First-principles data

When water-induced Ge–H bond rupture in Ge(SiH3)(OH)2–H, a cluster model for SiGe, in aqueous solution (model with 3 extra explicit waters, reacting associatively in pure water) is calculated with r2SCAN-D4/SMD//B3LYP-D4 (remark: this method missed its lab check), the Gibbs energy of the reactant complex relative to the separated reactants (25 °C) is 5.4 kJ/mol, the Gibbs energy of the intermediate relative to the separated reactants (adduct, 25 °C) is 78.9 kJ/mol, the Gibbs energy of the second transition state relative to the separated reactants (Ge-H breaks and H transfer, 25 °C) is 110.6 kJ/mol and the Gibbs energy of the product complex relative to the separated reactants (25 °C) is -16.6 kJ/mol. When the gas-phase reaction Rh(acac)3 + HF → RhF(acac)2 + Hacac (acac: acetylacetonato) is calculated with transition-state theory on ωB97M-V//PBE0-D3(BJ) (remark: not checked against measurements; the saddle lies below the separated products; the barrier from the reactants' complex may be much higher), the log10 of the rate per molecule in s⁻¹ under 100 Pa of the co-reactant (200 °C) is -7.0, the log10 of the rate per molecule in s⁻¹ under 100 Pa of the co-reactant (300 °C) is -5.2 and the log10 of the rate per molecule in s⁻¹ under 100 Pa of the co-reactant (400 °C) is -3.9. When polar orthorhombic (Pca21) ZrO2 with Mg on 3.12% of the cation sites and compensating vacancies on 1.56% of the O sites (clamped to the polar phase's (001) plane at -3% biaxial strain, in its own lowest orientation, one quasi-random Zr31MgO63 cell) is calculated with r2SCAN+rVV10, the mean Bader charge of Mg is 1.77 e, the mean Bader charge of Zr is 2.68 e and the mean Bader charge of O is -1.35 e. When a 3-layer stack of MoSi2N4 in AbBcBbA BcCaCcB CbBaBbC stacking (stacking order: bottom → top, anions: uppercase) is calculated with rev-vdW-DF2 (remark: not checked against measurements), the valence band maximum relative to the vacuum above is -5.429 eV and the conduction band minimum relative to the vacuum above is -3.831 eV. When Si2Cl6 on the bare InP(110) surface (coverage 0.68 per nm², reacted: split into Si2Cl5 (on P) and Cl (on In), 1 Si-Cl bond opened) is calculated with rev-vdW-DF2//r2SCAN+rVV10 (remark: the same calculation in r2SCAN+rVV10 missed its lab check; other products may be lower), the reactive adsorption energy from the gas (negative if exothermic) is -1.48 eV. When a two-atom system of uncharged Ca and Sc in free space (lowest-lying state found, measured from the free-atom dissociation limit) is calculated with scalar-relativistic PBE0 (remark: not checked against measurements), the interaction energy (0.5 Å apart) is 894.5 eV, the interaction energy (0.6 Å apart) is 536.7 eV, the interaction energy (0.7 Å apart) is 327.9 eV, the interaction energy (0.8 Å apart) is 198.6 eV, the interaction energy (0.9 Å apart) is 125.9 eV and the interaction energy (1 Å apart) is 85.27 eV. When BH3 adsorbed on the clean Si-Co-Si-terminated CoSi2(111) surface (adsorbed as the whole molecule, 0.91 per square nanometre) is calculated with rev-vdW-DF2, the shortest bond from adsorbate H to surface Co is 1.60 Å. When the gas-phase ligand-exchange reaction RhCl(CO)2 + SiH2I2 → RhI(CO)2 + SiH2ClI is calculated with transition-state theory with Eckart tunneling on CCSD(T)//ωB97X-D3(BJ) (remark: not checked against measurements; overstated, as the saddle lies below the reactants; its basis overbinds saddles with such heavy atoms, so the barrier is probably too low), the log10 of the rate constant in cm³ molecule⁻¹ s⁻¹ (100 °C, high-pressure limit) is -9.7, the log10 of the rate constant in cm³ molecule⁻¹ s⁻¹ (200 °C, high-pressure limit) is -9.7, the log10 of the rate constant in cm³ molecule⁻¹ s⁻¹ (300 °C, high-pressure limit) is -10.2 and the log10 of the rate constant in cm³ molecule⁻¹ s⁻¹ (400 °C, high-pressure limit) is -10.9.